Simulation summary

With rev-vdW-DF2, we obtain for the reaction Ir(acac)(CO)2* → Ir(CH3C(O)CC(CH3)O)(CO)2* + H* on Ir(211) precovered with 7.7 NH per nm² (1.82 nm² cell, acac: acetylacetonate) (remark: this method missed its lab check on clean surfaces' barriers; the barrier may be far too high, as the path may not begin at the reactant's lowest pose) a transition-state energy referenced to the vapour-phase reactant of -1.46 eV and an ETS(covered) − ETS(clean), both relative to the gas phase of 1.86 eV. Calculations on the dissociation of adsorbed Ru(CH2CHCHCH2)(CO)3 to adsorbed Ru(CH2CHCHCH2)(CO)2 and CO on the Ru(0001) surface with NH preadsorbed at a coverage of 7.5 nm⁻² (1.59 nm² cell) with rev-vdW-DF2 (remark: this method missed its lab check on clean surfaces' barriers; the layer has a lower arrangement that the search missed) yield a transition-state energy referenced to the vapour-phase reactant of -2.65 eV. Calculations on CoCl2* → CoCl* + Cl* on I-precovered Co/Si-terminated CoSi(100) (5.1 I/nm²) (1.17 nm² cell) with r2SCAN+rVV10//rev-vdW-DF2 (remark: the same calculation in rev-vdW-DF2 missed its lab check on clean surfaces' barriers; the layer rearranges into a higher form than its reference, and a lower one may exist; the search may have missed a lower arrangement of the layer; the slab's lower magnetic state isn't used) yield a transition-state energy referenced to the vapour-phase reactant of -0.75 eV and an ETS(covered) − ETS(clean), both relative to the gas phase of 1.93 eV. Calculations on the reaction MoO2(acac)2* → MoO2(CH3C(O)CC(CH3)O)(acac)* + H* on Mo(110) precovered with 1.1 acac per nm² (1.75 nm² cell, acac: acetylacetonate) with rev-vdW-DF2 (remark: this method missed its lab check on clean surfaces' barriers; the barrier may be far too high, as the path may not begin at the reactant's lowest pose; the search may have missed a lower arrangement of the layer) yield a transition-state energy referenced to the vapour-phase reactant of -5.37 eV.